First-principles data

Calculations on a Mg5Y(10-10) slab (space group R32, rhombohedral) (8.0 Å thick film) with mTASK yield a computed band gap of 0.00 eV. With r²SCAN, we obtain for an IrBiS(100) slab (space group Pca21, orthorhombic) (12.3 Å thick film) a computed band gap of 0.19 eV. With PBEsol0, we obtain for Cd2Zn8Se3S5Te2 (space group C2, monoclinic) a computed band gap of 1.94 eV. Calculations on a Sr2TeH2(100) slab (space group I4/mmm, tetragonal) (12.3 Å thick film) with N12-SX yield a computed band gap of 0.85 eV. With optB88-vdW, we obtain for a ZrTi2Nb2N5(110) slab (space group I4mm, tetragonal) (8.7 Å thick film) a computed band gap of 0.00 eV. With HSE06+D3(BJ), we obtain for a 2D slab of AuGaTe2 (space group Ibam, orthorhombic) (2 layers thick) a computed band gap of 1.28 eV. With HSE06, we obtain for an iridium monoboride(11-20) slab (space group P-6m2, hexagonal) (13.6 Å thick film) a computed band gap of 0.00 eV. Calculations on TiSiGe (space group Fdd2) with TPSS yield a computed band gap of 0.00 eV. With HSE06, we obtain for a Mg2HfGa5(100) slab (space group I4/mmm, tetragonal) (6.0 Å thick film) a computed band gap of 0.00 eV. With HSE06, we obtain for the (10-10) surface of Hf6AgSb2 (space group P-62m) (20.0 Å film) a computed band gap of 0.00 eV. Calculations on the (100) surface of BaPdO3 (space group C2/m) (4.9 Å film) with PBEsol yield a computed band gap of 1.04 eV. Calculations on the (110) surface of MgHfPtZn (space group F-43m) (4.5 Å film) with PBEsol yield a computed band gap of 0.00 eV. Calculations on KNa3H4 (space group Pm-3m) with GW (G₀W₀@PBE) yield a computed band gap of 5.16 eV. With LDA, we obtain for a CrB-type vanadium monoboride(100) slab (9.0 Å thick film) a computed band gap of 0.00 eV. As measured, bulk VB (Cmcm) has a band gap of 0 eV (metallic, no gap). Calculations on a 2D slab of MgBrAt (space group C2/m, monoclinic) (number of layers: 1) with HSEsol yield a computed band gap of 3.90 eV. Calculations on a Sr2Sn3O8(110) slab (space group C2/m, monoclinic) (11.1 Å thick film) with HSE06 yield a computed band gap of 3.61 eV. Calculations on an Y6GeTe3Se2(010) slab (space group C2/m, monoclinic) (18.6 Å thick film) with HSE12s yield a computed band gap of 0.00 eV. With HSE06, we obtain for a CaMg2Ir(010) slab (space group Cmcm, orthorhombic) (10.2 Å thick film) a computed band gap of 0.00 eV. Calculations on a thin (111)-oriented layer of Y2Ni6B (thickness t ≈ 9 Å (ordered-cell indices)) with HSE06 yield a computed band gap of 0.00 eV. With HISS, we obtain for a thin (101)-oriented layer of LaSc5Zn4 (thickness t ≈ 10 Å (ordered-cell indices)) a computed band gap of 0.00 eV. Calculations on the (100) surface of CrAsTe (space group Pca21) (6.3 Å film) with HSE12 yield a computed band gap of 0.91 eV. With HSE06, we obtain for SiGe (space group Fmmm) a computed band gap of 0.50 eV. When Si0.5Ge0.5 (alloy, amorphous) is measured, the optical gap is 1.45 eV (film, hydrogenated a-Si,Ge:H, about 50 at.% Ge, glow discharge, Tauc plot). Calculations on ScTi2NbC4 (space group Imma, orthorhombic) with mBEEF yield a computed band gap of 0.00 eV. Calculations on Ni4ZnO5 (space group C2/m) with HSE06 (remark: not the ground state; doubtful) yield a computed band gap of 3.35 eV.